First-principles data

With r2SCAN, we obtain for Rh at the Σ11 (332)[1$\bar{1}$0] symmetric tilt grain boundary in bcc Mo (preferred segregation site, areal solute density 1/0.93 nm⁻²) a shortest Rh-Mo distance from the solute of 2.54 Å, a Bader charge of the Rh solute of -1.07 e and a Voronoi volume of the Rh solute of 15.4 Å³.